Simulation summary

amorphous InGaZnO4 (a-InGaZnO4), Ga atom (neighbours O at 1.85, 1.93, 1.93, 1.96 and 2.09 Å; nearest metal Zn at 3.04 Å; 2.68 Å from the defect) at interstitial H (charge +1; as a hydroxyl; nearest metals In at 2.5 Å, Ga at 2.6 Å, Ga at 2.7 Å, Zn at 2.7 Å and In at 3.0 Å) by r2SCAN (remark: not checked against measurements; a learned potential made the glass; without the cell's charged background, about 0.2 eV higher per unit of positive charge; with the core hole its sign may differ) => initial-state Ga 1s binding-energy shift (relative to its element's mean in the defect-free film) -0.09 eV, initial-state Ga 1s binding-energy shift (relative to the same atom without the defect) 0.59 eV
MgAl2O4 spinel, Cu_i by r2SCAN with HSE06 band edges (remark: a lower state may be missing) => zero phonon line (electron capture at charge +2) 4.81 eV, relaxation energy (electron capture at charge +2) 1.37 eV, mean phonon energy (electron capture at charge +2) 73 meV, lower bound on the Huang Rhys factor (electron capture at charge +2) 18.9, classical barrier to nonradiative capture (electron capture at charge +2) 2.14 eV, emission width at 300 K (electron capture at charge +2) 0.79 eV
amorphous In-Ga-Zn-O (In:Ga:Zn = 1:2:1), O atom (bonded to 2 In, 1 Ga and 1 Zn at 1.96 to 2.16 Å), defect-free, quenched sample 2 by HSE06 on r2SCAN geometries (remark: such values missed their lab check; a learned potential made the glass) => quadrupole coupling C_Q of ¹⁷O 1.82 MHz
amorphous SiO2 with 4.1 OH per nm², MoO2Br2 adsorbed on a full inhibitor layer of acetic acid (bound by AcOH + OH* → C2H3O2* + H2O; 3.4 per nm²), less one molecule per cell,, 1.45 nm² cell by optB88-vdW//r2SCAN+rVV10 (remark: not checked against measurements; one patch of a glass that a learned potential made; the slab has a lower form) => molecular adsorption energy (negative if bound) -0.85 eV
surface reaction CH3CH(C)NCHCNC(CH2)CH2_ads → CH3CH(C)NCHCNC(CH)CH2_ads + H_ads on single-crystal Ni(111) by harmonic transition-state theory on optB88-vdW//rev-vdW-DF2 (remark: the same calculation in rev-vdW-DF2 missed its lab check on barriers) => log10 of the forward rate constant in s⁻¹ (200 °C) 2.0, log10 of the forward rate constant in s⁻¹ (300 °C) 4.0, log10 of the forward rate constant in s⁻¹ (400 °C) 5.5, log10 of the backward rate constant in s⁻¹ (300 °C, per site at unit coverages) 7.6
Si(111) with a monolayer of H (one on each outermost Si atom), etch step (*Si)3Si• + SF4(g) → (*Si)3SiF + SF3(g) (the dangling bond taking F from SF4), 1.15 nm² cell by RPBE//r2SCAN+rVV10 (remark: r2SCAN+rVV10 missed its lab check on barriers; semilocal DFT tends to lower or remove radicals' barriers) => activation barrier (from the adsorbed state) 0.43 eV, transition-state energy (relative to the separated reactants) 0.57 eV, reverse barrier (from the adsorbed products) 2.24 eV, overall barrier (largest rise from any state to a later one, desorption included) 0.57 eV
gas-phase dissociative electron attachment e⁻ + ZrCl(OMe) → Zr(OMe) + Cl⁻ by B2GP-PLYP-D3(BJ)//ωB97X-D3(BJ) (remark: not checked against measurements; a ground state's spin is unsure; spin-contaminated) => thermochemical threshold energy at 0 K 1.68 eV
gas-phase dissociative ionization e⁻ + SiCpF2 → SiCpF⁺ + F + 2 e⁻ by ωB97M-V//ωB97X-D3(BJ) (remark: not checked against measurements) => thermochemical threshold energy at 0 K 12.43 eV